Simulation summary

1. amorphous In-Ga oxide (In:Ga = 1:5), Ga atom (bonded to 5 O; to 4 O without the defect; 2.83 Å from the defect) at interstitial H (charge +1; as a hydroxyl; nearest metals Ga at 2.5 Å, Ga at 2.6 Å, In at 2.8 Å, Ga at 2.8 Å and Ga at 2.8 Å): LAK on r²SCAN geometries (remark: such values missed their lab check; a learned potential made the glass; includes a lasting rearrangement of the glass) C_Q(⁷¹Ga) -14.0 MHz
2. hydroxylated hexagonal La2O3(0001), with 10.0 OH per nm², reaction O-H* + O-Zr(NMe2)3* → (O)2Zr(NMe2)2* + HNMe2 (later ligand exchange; following O-H* + Zr(NMe2)4 → O-Zr(NMe2)3* + HNMe2; the grafted Zr is bonded to one O and two OH of the surface), 1.20 nm² cell: RPBE//r²SCAN+rVV10 (remark: r2SCAN+rVV10 missed its lab check on barriers) activation energy 0.18 eV, activation energy of the reverse reaction starting from the adsorbed products 0.83 eV, E$_{a}$,overall incl. desorption (largest energy increase from any state to a later one) 0.18 eV
3. HBr/Si(111)-(2×2) (adatoms plus rest atoms) at 5.9 HBr nm⁻², from the clean surface, 1.53 nm² cell: rev-vdW-DF2//r²SCAN+rVV10 (remark: a rebuilt layer, which a real surface needn't reach; r2SCAN+rVV10 missed its lab check on level shifts) vacuum level shift relative to the unmodified surface, referenced to the electrostatic potential deep in the slab 0.45 eV
4. AlN (aluminum nitride), complex formed by a Ti dopant on an Al site and a Be dopant on an Al site, charge -1, spin 1/2, about Cs symmetry, nucleus: Ti with 5 N at 1.91 to 2.74 Å, part of the defect and with the most spin: r²SCAN on HSE06 geometries (remark: transition-metal guests' couplings missed their lab check; much of the isotropic part may be the PAW potential's error; the orbital term is left out, and may be large; in a test radical the isotropic part was over 25% off the all-electron value) A$_{iso}$(⁴⁷Ti) 26.8 MHz
5. out-diffusion of B toward the ferromagnetic Ni(111) surface, 2.1 B atoms/nm², from its most stable site 2.15 to 4.3 Å deep to that up to 2.15 Å deep: r²SCAN+rVV10 on rescaled rev-vdW-DF2 geometries (remark: not checked against measurements) overall electronic energy barrier (w/o ZPVE) 1.59 eV
6. β-Ga2O3 (C2/m), Li on Ga's site next to Ti on Ga's site, charge 0, spin 1/2, on the Ga site with 4 O at a mean 1.84 Å and the Ga site with 6 O at a mean 2.00 Å, about C1 symmetry, nucleus: O with 2 Ga at 1.89 to 2.01 Å and 1 Li at 1.95 Å, with the most spin: HSE06 spin-up minus spin-down p occupation in the atom's PAW sphere 0.674 electrons
7. SiH$_{2}$CH$_{3}$–H bond-breaking step SiH$_{3}$CH$_{3}$* → SiH$_{2}$CH$_{3}$* + H* on Si-terminated CoSi$_{2}$(111) with 1.3 iPr-amd nm⁻² preadsorbed, 1.49 nm² cell, iPr-amd: N,N'-diisopropylacetamidinate: RPBE//rev-vdW-DF2 transition-state energy relative to the separately adsorbed products 1.44 eV, transition-state energy referenced to the vapour-phase reactant 1.83 eV
8. In3AlAs4 (P-43m), vanadium (V, which isn't a vacancy) on In's site, an ordered alloy: DD-RSH-CAM shortest V–As separation, defect charge 0 2.51 Å, off-center displacement of V (charge state 0) 0.01 Å, shortest V–As separation, defect charge -1 2.58 Å, off-center displacement of V (charge state -1) 0.16 Å
9. hydrogen interstitial defect in a-In-Sn-O, In/Sn = 5/1, mean over sites: HSE06 (relaxed in HSE06) (remark: a learned potential made the glass; not checked against measurements) lowest one-hop O–O proton transfer barrier, q = +1 0.64 eV
10. clean TiN(100) slab, Si atom (in SiH3; bonded to 3 H, and to N of the surface) of the adsorbed product of the step SiH3(NSi2H6) → SiH3* + NSi2H6*, coverage 0.86 per nm²: PBEsol ΔSCF on r²SCAN+rVV10 geometries (remark: its lab check passed, but had no case like this; the program warned about the relaxation's electronic state; the product may have lower forms) binding energy of the Si 2p3/2 photoemission line (zero at the Fermi level, calibrated using one measured line) 101.58 eV
11. near-interface Si dangling bond with three Si back-bonds at HfSiO$_{4}$/Si(001), 0.6 Å into the Si from interface 1, the upper (001) face of Si against HfSiO4, total charge 0, reaction: Si-H + H2O → Si-OH + H2: RPBE (remark: one path at one site in one model; not checked against measurements) E$_{rel}$ of the initial state (ref. charge-neutral passivated site alone and free H$_{2}$O) -0.18 eV, energy of the activated complex (ref. charge-neutral passivated site alone and free H$_{2}$O) 1.66 eV, energy of the final state with respect to the neutral passivated site alone and a free H$_{2}$O molecule 0.37 eV
12. Mo$_{5}$Si$_{3}$ (pentamolybdenum trisilicide) (I4/mcm), W5Si3-type structure, in tension along [001], other stresses relaxed: r2SCAN elastic strain energy per atom under a tensile strain of 1% 1.5 meV per atom, elastic strain energy per atom under a tensile strain of 2.5% 9.2 meV per atom, elastic strain energy per atom under a tensile strain of 5% 33.9 meV per atom, elastic strain energy per atom under a tensile strain of 7.5% 70.1 meV per atom
13. amorphous Al2O3 with 7.2 F per nm², ligand transfer F* + SiBr4 → Br* + SiFBr3, which hands Br to a top Al atom (originally bonded to 2 O and 2 F), 1.11 nm² cell: transition-state theory on HSE06-D3(BJ)//r²SCAN+rVV10 (remark: r2SCAN+rVV10 missed its lab check on barriers; one patch of a glass that a learned potential made; the surface is metastable, as it has a lower form) log10 of the pseudo-first-order rate constant in s⁻¹ per free site, from the gas at 1 Torr and 150 °C 0.0, log10 of the pseudo-first-order rate constant in s⁻¹ per free site, from the gas at 1 Torr and 250 °C 0.1, log10 of the pseudo-first-order rate constant in s⁻¹ per free site, from the gas at 1 Torr and 350 °C 0.1, log10 k$_{ads}$→TS (s⁻¹) at 150 °C, adsorbed state as reactant 2.6, log10 k$_{ads}$→TS (s⁻¹) at 250 °C, adsorbed state as reactant 4.4, log10 k$_{ads}$→TS (s⁻¹) at 350 °C, adsorbed state as reactant 5.6
14. GaAs (gallium(III) arsenide), Nb dopant on a Ga site, charge +1, 1 unpaired electron, no free-carrier scattering, 1e20 defects/cm³: r²SCAN + T-matrix and Boltzmann transport (remark: this method missed its lab check on dopants that give free carriers; the defect's scattering is probably a little low; leaves out scattering by the defect's spin or reorientation; sensitive to a small gap between the defect's levels) phonon thermal conductivity k$_{ph}$ at 300 K for a Casimir length of 20 nm 5.37 W/(m K), phonon thermal conductivity k$_{ph}$ at 300 K for a Casimir length of 100 nm 10.3 W/(m K), phonon thermal conductivity k$_{ph}$ at 300 K for a Casimir length of 1000 nm 16.9 W/(m K)
15. reaction Mo(C6H6)2* + O* → Mo(cyclo[CCHCHCHCHCH])(C6H6)* + OH* on Mo(110): harmonic transition-state theory on optB88-vdW//rev-vdW-DF2 (remark: the same calculation in rev-vdW-DF2 missed its lab check on barriers; an adsorbate's ring lies on the surface, and has nearly left its metal) log10 of the reverse rate coefficient in s⁻¹ per surface site at 300 °C, for unit coverages of the reacting species -19.1
16. RuSi (ruthenium monosilicide) (Pm$\bar{3}$m), in shear on (110) along [001], other stresses relaxed: r2SCAN (remark: past the first instability in r2SCAN) strain energy at 35% shear strain 320.7 meV per atom
17. hydrogenated amorphous silicon carbonitride (SiCN:H) with 21% H (modelled as Si46N32C26H28), reaction Si-N + HCl → Si-Cl + H-N of one molecule with one Si-N bond, mean over 3 typical bonds: PBE0-D3(BJ) on r²SCAN+rVV10 geometries (remark: the same calculation in r2SCAN+rVV10 missed its lab check on reaction energies; the glass is a bond-switching model; this glass's gap and easiest reactions may be those of defects; many such bonds gave no path; at some sites the attacked bond doesn't fully break) overall reaction energy from the free gas molecule and guest-free glass to the product (negative if downhill) 0.69 eV
18. rock salt GaN with Be on 16.7% of the cation sites and Ti on 16.7% of the cation sites, stress-free, one quasi-random Ga32Be8Ti8N48 cell: r²SCAN+rVV10 average volume per cation 18.60 Å^3
19. amorphous multicomponent oxide with In, Ga and Zn cations in a mole ratio of 2:1:3, O atom (bonded to 1 In and 3 Zn at 1.93 to 2.14 Å), defect-free, quenched sample 5: r²SCAN with semicore states (remark: such values missed their lab check; a learned potential made the glass) NQCC C_Q for ¹⁷O -1.53 MHz
20. aqueous conversion of [Sn(C10H12N2O8)(H2O)2] (square antiprismatic, singlet, ligand bound by 2 amine N and 4 carboxyl O) to [Sn(C10H12N2O8)(H2O)] (pentagonal bipyramidal, singlet, ligand bound by 2 amine N and 4 carboxyl O), balanced by liquid water; ligand, in any protonation state: ethylenediaminetetraacetate: r²SCAN-D4/SMD//B3LYP-D4 with no outer waters (remark: not checked against measurements) standard-state Gibbs free energy change (25 °C) -18.0 kJ/mol
21. clean NiSi(010) surface (indexed in Pnma with b as the shortest axis), surface Ni atom (bonded to 4 Si, and to C of the adsorbate; 0.2 Å above the adsorbate-free surface's top heavy atom) beside intact adsorbed Cr(CO)6, coverage 0.89 per nm²: PBEsol ΔSCF on r²SCAN+rVV10 geometries (remark: its lab check passed, but had no case like this; the thin slab distorts; the surface is metastable, as it has a lower form; its calibration, in a metal, may not carry over; at best metastable, as a reacted form is lower) binding energy of the Ni 2p3/2 photoemission line (zero at the Fermi level, calibrated using one measured line) 852.97 eV
22. Fd-3m diamond doped to a level of 5.5×10²¹/cm³ by replacing 3.12% of its C with B, periodic array of neutral dopants, at the undoped r2SCAN lattice, no spin-orbit coupling: HSE06 on r²SCAN geometries (remark: this method missed its lab check) calculated ΔE$_{g}$ (undoped host, same hole density, jellium background) -0.108 eV, optical effective mass of the undoped host with the same number of holes in a jellium background 0.530 m0, unscreened Drude plasma frequency of the pure host with equivalent jellium-compensated hole doping 3.80 eV
23. Ta$_{2}$C (tantalum hemicarbide) (P$\bar{3}$m1), interstitial F diffusion: PBEsol on rescaled r²SCAN geometries (remark: not checked against measurements) E$_{m}$ in the (001) plane (w/o ZPE) 1.69 eV, diffusion barrier in the (001) plane with r2SCAN zero-point correction 1.66 eV
24. hydrogen interstitial defect in a-Sn-Zn-O, Sn/Zn = 1/1, 155-atom sample no. 5, Fermi level at the conduction band minimum, against ½H2: HISS (remark: a learned potential made the glass; not checked against measurements; includes a lasting rearrangement of the glass) energy of formation at the most favourable site as a hydroxyl group with two neighbouring trapped electrons (charge -1) -0.02 eV